Formula & Case & Theory & Remark & Adsorption energy of the pre-reaction complex (negative if exothermic) [eV] & Energy of the separated products relative to the separated reactants [eV] & Final-state energy relative to the separated reactants (products still adsorbed) [eV] & Energy required to desorb the volatile reaction product [eV] \\
\hline
amorphous SiO2 with a surface OH concentration of 4.1 × 10¹⁴ cm⁻² & etch step (*O)SiCl3 + Cl2(g) → *OCl + SiCl4(g) (Cl2 breaking the last Si-O back bond; once the site has reacted with 2 HCl), at the Si that starts bonded to O at 1.61, Cl at 2.01, Cl at 2.03 and Cl at 2.04 Å, whose 1.61 Å bond breaks, 1.45 nm² cell & HSE06-D3(BJ)//r2SCAN+rVV10 with a ωB97M-V cluster correction & not checked against measurements; one patch of a glass that a learned potential made; one site of one small amorphous model; the surface is metastable, as it has a lower form & -0.24 & 1.53 & 1.10 & 0.42 \\